DFT results

adsorbate-free wurtzite-type ZnO(10-10), surface Zn atom (bonded to 3 O, and to Cl of the adsorbate; level with the adsorbate-free surface's top heavy atom) beside reacted BCl3 (split into BCl2 (on O and Zn) and Cl (on Zn)), 0.75 nm⁻² coverage
functional: r2SCAN ΔSCF on r2SCAN+rVV10 geometries
remark: its lab check passed, but had no case like this; its calibration, in a metal, may not carry over; other products may be lower
core-level Zn 2p3/2 binding energy (from the vacuum level of the adsorbate-free surface, calibrated to one measured line): 1026.41 eV

rhombohedral LaAlO3 in R-3c, vanadium (V, which isn't a vacancy) on Al's site, charge +2, atom: O with 1 V at 1.87 Å, 1 Al at 1.98 Å and 4 La at 2.56 to 2.94 Å, 1.9 Å from the defect
functional: PBEsol ΔSCF on r2SCAN geometries
remark: such values missed their lab check
core-level O 1s binding-energy shift (relative to the perfect crystal): 0.55 eV

hydroxylated (001) surface of anatase TiO2, bearing 4.7 terminal OH groups per square nanometre, reaction OH* + AcOH → OAc* + H2O (surface group's replacement), slab model with a 1.28 nm² lateral cell
functional: r2SCAN+rVV10
zero-point correction to the adsorption energy before reaction: 0.04 eV
zero-point correction to the reaction energy (from the separated reactants to the separated products): -0.05 eV

a-InGaZnO (In:Ga:Zn = 5:1:3), Zn atom (neighbours O at 2.03, 2.06, 2.08 and 2.13 Å; H at 1.68 Å; nearest metal In at 2.88 Å; 1.68 Å from the defect) at interstitial H (charge -1; as H on metal; nearest metals Zn at 1.7 Å, In at 1.9 Å, In at 2.7 Å, In at 3.3 Å and Ga at 3.3 Å)
functional: LAK on r2SCAN geometries
remark: such values missed their lab check; a learned potential made the glass; usually not the lowest form at this charge
quadrupole coupling C_Q of ⁶⁷Zn: 16.6 MHz
field-gradient asymmetry η: 0.58

α-cristobalite SiO2(101) with single silanols (one OH per surface Si) at 4.9 per nm², reaction O-Mn(C5H5)* + H2S → O-Mn(SH)* + CpH (co-reactant's ligand exchange; following O-H* + MnCp2 → O-Mn(C5H5)* + CpH; the grafted Mn is bonded to one O and one OH of the surface), slab model with a 1.63 nm² lateral cell
functional: RPBE//r2SCAN+rVV10
remark: r2SCAN+rVV10 missed its lab check on barriers; the reference surface isn't in its lowest form; the reference surface relaxed to a lower form
activation barrier (from the adsorbed state): 0.12 eV
transition-state energy (relative to the separated reactants): 0.19 eV
reverse barrier (from the adsorbed products): 0.71 eV
overall barrier (largest rise from any state to a later one, desorption included): 0.19 eV

interstitial O near the interface of amorphous La2O3 on amorphous SiO2, 4.4 Å into the amorphous La2O3 from interface 1, bonded to 2 La + 1 Si at charge +2, bonded to 2 La + 1 Si at charge -2
functional: DFT-HSE06
remark: one site in one model; includes a wider rearrangement of the stack; the defect moves or rebonds away from this site; its depth differs with its charge; this method missed its lab check
transition level above valence band of amorphous La2O3 (0/-2): 1.77 eV
transition level below conduction band of amorphous La2O3 (0/-2): 2.95 eV
transition level above valence band of amorphous SiO2 (0/-2): 3.85 eV
transition level below conduction band of amorphous SiO2 (0/-2): 3.62 eV

IrAl(110)/α-quartz SiO2(0001) CSL heterointerface (O-terminated SiO2) with interstitial N, one solute per 1.27 nm² of interface, lattice-matched at 10:6 surface cells with a 0° twist, mismatch strain of 1.4% and -0.6% taken up by SiO2
functional: RPBE
remark: the same calculation in r2SCAN missed its lab check; an idealized interface, with no sites tried inside the SiO2; the partner has distorted; the conductor would break within itself first; the fracture surfaces are metastable; the bare oxygen-rich face may have a lower form
Rice-Wang change in the work of separation per solute atom (negative if embrittling) (solute on the IrAl fracture surface): -0.92 eV

a single Na adatom on Rh(100)
functional: r2SCAN+rVV10
remark: this method missed its lab check on metal adatoms; the program warned about an electronic state
adsorption energy from the free atom (negative if bound): -2.763 eV

polar orthorhombic (Pca21) HfO2 with La on 12.5% of the cation sites and compensating vacancies on 3.12% of the O sites, (001) film at +2% biaxial strain, one quasi-random Hf28La4O62 cell, single domain, axis 1 the long one and 3 along the polarization as counted from fluorite
functional: r2SCAN+rVV10
remark: not checked against measurements; the polar phase is strongly distorted
piezoelectric constant e33: -1.20 C/m²
piezoelectric constant e31: -1.84 C/m²
piezoelectric constant e32: -1.57 C/m²
piezoelectric constant e15: -0.19 C/m²
piezoelectric constant e24: 0.36 C/m²

β-Ga2O3 in C2/m, No. 12, (Cl_O–Zn_Ga) defect complex, charge +1, spin 1/2, on the Ga site with 4 O at a mean 1.84 Å and the O site with 3 Ga at a mean 1.91 Å, about C1 symmetry, nucleus: Ga with 4 O at 1.82 to 1.88 Å, 3.12 Å from the atom with the most spin
functional: DD-PBE0 on HSE06 geometries
remark: the isotropic part lacks core polarization
isotropic ⁶⁹Ga hyperfine coupling a: -31.9 MHz
axial ⁶⁹Ga hyperfine coupling b (A∥ = a + 2b): 0.71 MHz

diffusion of the pair of substitutional Cl and a vacancy on Cu sites along the (101)[010] symmetric tilt grain boundary in θ-CuAl2
functional: DFT-PBEsol
remark: not checked against measurements; the defect's lowest form includes an antisite, and might come apart; a lower structure of the clean boundary exists
segregation energy from the same defect in bulk CuAl2 (negative if bound): -1.16 eV

perovskite-phase BaTiO3 with 1 lanthanum and 1 sodium co-substituted for barium in every 8 formula units, zero-stress geometry with Cm symmetry, lowest-energy atomic arrangement found, axes chosen so that apc ≤ bpc ≤ cpc
functional: DFT (LDA)
remark: not checked against measurements; the cell is polar, so this may be a frozen ferroelectric's response; includes local shifts around the defects
ionic polarization from formal charges: 15.9 μC/cm²